DFT results

Au<sub>2</sub>Be [I4/mmm] / DFT-r2SCAN / electric field gradient V<sub>zz</sub> at Au: 2.14 ×10²¹ V/m² / η<sub>Q</sub>(Au): 0.00 / magnitude of the Au quadrupole coupling constant: 28.3 MHz / highest NQR transition frequency for Au: 14.2 MHz
BaAu<sub>2</sub>Te<sub>2</sub> [I4<sub>1</sub>/amd] / r2SCAN+rVV10 / electric field gradient V<sub>zz</sub> at Au: -43.3 ×10²¹ V/m² / η<sub>Q</sub>(Au): 0.14
Sr<sub>2</sub>MgGe<sub>2</sub>O<sub>7</sub> [P-42<sub>1</sub>m], Ge<sub>Mg</sub> center / r2SCAN with HSE06 band edges (remark: further charges may be stable) / (2+/0) defect level above the top of the valence band: 3.96 eV / (2+/0) defect level below the bottom of the conduction band: 1.53 eV
ordered Ta<sub>0.5</sub>Nb<sub>0.5</sub>Ni<sub>7</sub> [P4/mmm] / DFT-r2SCAN / average Bader charge of Ta: 1.36 e / average Bader charge of Nb: 1.29 e / average Bader charge of Ni: -0.19 e
Sr5Ag [C2/m] / DFT-r2SCAN / Drude plasma energy ħΩ_p: 2.14 eV / rms Fermi velocity ⟨v_F²⟩^(1/2): 3.48 ×10⁵ m/s / electrical resistivity times electron MFP: 42.7 ×10⁻¹⁶ Ω m² / lowest plasma frequency ω<sub>p</sub>: 1.57 eV / maximum plasma frequency: 2.48 eV / figure of merit ρλ along the optimal transport axis: 34.7 ×10⁻¹⁶ Ω m²
K<sub>2</sub>AgCoF<sub>6</sub> [C2/m] / r2SCAN+U / computed E<sub>g</sub>^dir: 0.67 eV
PtSi (100)/trigonal GeO<sub>2</sub> (10-10) contact / r2SCAN+rVV10 with HSE06 band edges (remark: this method failed a lab check: a barrier's change between two metals on one substrate) / n-SBH: 1.37 eV / p-SBH: 4.07 eV
zinc-blende InAs [F-43m], Bi on In's site / DD-RSH-CAM (remark: further charges may be stable) / (2+/1+) defect level above the top of the valence band: 0.17 eV / (2+/1+) defect level below the bottom of the conduction band: 0.30 eV
ordered W<sub>0.5</sub>Mo<sub>0.5</sub>O<sub>3</sub> [Amm2], Ni<sub>W</sub> center, at the allowed chemical potentials that minimize its formation energy / r2SCAN with HSE06 band edges / formation energy for E<sub>F</sub> in the middle of the band gap: 4.50 eV
LaRh<sub>3</sub>–AlGaAs<sub>2</sub> (001) interface / DFT-r2SCAN / interfacial energy: -0.51 J/m2
Sr<sub>2</sub>Ag<sub>2</sub>RuO<sub>6</sub> [C2/m] / DFT-r2SCAN / spin-wave stiffness constant D: 82 meV Å² / exchange stiffness constant: 0.33 pJ/m
double perovskite Sr<sub>2</sub>CuIrO<sub>6</sub> / DFT-r2SCAN / Weiss temperature θ<sub>W</sub>: -115 K
Sr<sub>2</sub>Mg<sub>2</sub>As<sub>3</sub> [C2/m] / r2SCAN + spin-orbit coupling (remark: The undoped crystal's own electrons and holes change the coefficient by 10 μV/K or more up to 10¹⁸ per cm³ at 600 K and up to 10¹⁹ at 900 K, and the second set's often at heavier doping and lower temperature too. Those values hang on the gap, and on giving electrons and holes the same relaxation time. r2SCAN usually makes a gap too narrow. HSE06 gives these bands a gap of 1.00 eV) / undoped Seebeck coefficient along the third-best conducting direction at 300 K: 329 μV K⁻¹
EuCoF6 [P-1] / r2SCAN+U / cell volume per atom: 15 Å^3/atom
CePaN<sub>2</sub>Se [Cm] / DFT-r2SCAN / cell volume per atom: 20 Å^3/atom
P213 RhSi(100) on Ia-3 In2O3(100) / r2SCAN+rVV10 (remark: this method failed a lab check: work of separation) / interface separation energy: 1.59 J/m2
La4GeP2 [Cmcm] / r2SCAN+rVV10 / distance to the convex hull: 36 meV atom⁻¹ / total DOS at the Fermi energy: 0.54 per eV per atom / γ<sub>band</sub>: 8.89 mJ/(mol K²)
CuAg<sub>2</sub>Au [P4mm] / DFT-r2SCAN / magnitude of the Au quadrupole coupling constant: 60.5 MHz / highest NQR transition frequency for Au: 30.2 MHz
Th<sub>2</sub>CH [P3m1] / DFT-r2SCAN / NN Th–H separation: 2.38 Å / NN Th–C separation: 2.62 Å
Bi<sub>4</sub>SnTe<sub>7</sub> [P-3m1], mobile electrons / HSE06 + spin-orbit coupling / highest power factor normalised by the relaxation time at 300 K: 2.7 ×10¹⁰ W/(m K² s) / highest power factor normalised by the relaxation time at 600 K: 7.4 ×10¹⁰ W/(m K² s) / highest power factor normalised by the relaxation time at 900 K: 17 ×10¹⁰ W/(m K² s)
LaCu<sub>2</sub>Ga<sub>2</sub> [I4/mmm] / DFT-r2SCAN / ratio of bulk to shear moduli (K/G): 2.96
VMoCoPt [Pmmm] / DFT-r2SCAN / Weiss temperature θ<sub>W</sub>: -146 K
FeNi<sub>6</sub>Rh [P-6m2] / r2SCAN + spin-orbit coupling / orbital moment μ<sub>L</sub> of Fe for spins parallel to the c axis: 0.057 μ_B / orbital moment μ<sub>L</sub> of Rh for spins parallel to the c axis: 0.068 μ_B / orbital contribution to the Fe magnetic moment with spins oriented along the a axis: 0.057 μ_B / orbital contribution to the Rh magnetic moment with spins oriented along the a axis: 0.072 μ_B
KMo(SO<sub>4</sub>)<sub>2</sub> [P-3] / r2SCAN + spin-orbit coupling / magnetic anisotropy constant K: -0.28 MJ/m³ / MCA energy: -0.29 meV per magnetic atom
ordered Hf<sub>2.5</sub>Ti<sub>0.5</sub>Fe<sub>2</sub> [P4/mmm] / DFT-r2SCAN / DOS at the Fermi level: 0.39 per eV per atom
melt-quenched amorphous Ge<sub>0.3333</sub>O<sub>0.6667</sub>, C<sub>i</sub> center, averaged over sites / DFT-HSE06 (remark: this method missed its lab check; a learned potential made the glass) / vertical (Franck–Condon) +1 → 0 transition level above the VBM: 3.44 eV / E<sub>CBM</sub> − ε<sub>vert</sub>(+1→0): 1.77 eV / vertical (Franck–Condon) 0 → +1 transition level above the VBM: 0.99 eV / E<sub>CBM</sub> − ε<sub>vert</sub>(0→+1): 4.24 eV
Li<sub>3</sub>BS<sub>3</sub> [Pnma] / DFT-r2SCAN / polaron mass for holes: 3.2 m0
CaGeO<sub>3</sub> wollastonite, Sb<sub>Ge</sub> center, Wyckoff position 2i (0.23, 0.11, 0.32), at the chemical potential limit that most favours the defect / r2SCAN with HSE06 band edges / formation energy for E<sub>F</sub> in the middle of the band gap: 1.42 eV
Y<sub>3</sub>MnFe<sub>8</sub> [R3m] / r2SCAN + spin-orbit coupling / magnetic anisotropy constant K: -0.0064 MJ/m³ / MCA energy: -0.0008 meV per magnetic atom
FeCoGaAl [Pmmm] / r2SCAN + spin-orbit coupling / orbital contribution to the Co magnetic moment with spins oriented along the a axis: 0.049 μ_B / orbital contribution to the Ga magnetic moment with spins oriented along the a axis: 0.000 μ_B / orbital moment μ<sub>L</sub> of Fe for spins parallel to the c axis: 0.059 μ_B
YMg3Au4 [P4/mmm], 197Au Mössbauer spectrum / DFT-r2SCAN / Au quadrupole splitting: 0.34 mm/s / electric field gradient V<sub>zz</sub> at Au: 2.81 ×10²¹ V/m² / η<sub>Q</sub>(Au): 0.98
Ba<sub>4</sub>Bi<sub>2</sub>O [I4/mmm], mobile electrons / r2SCAN + spin-orbit coupling (remark: The undoped crystal's own electrons and holes change the coefficient by 10 μV/K or more up to 10¹⁸ per cm³ at 600 K and up to 10¹⁹ at 900 K, and the second set's often at heavier doping and lower temperature too. Those values hang on the gap, and on giving electrons and holes the same relaxation time. r2SCAN usually makes a gap too narrow. HSE06 gives these bands a gap of 0.48 eV) / maximum PF/τ at 900 K with a Seebeck coefficient of at least 100 μV/K in magnitude: 29 ×10¹⁰ W/(m K² s)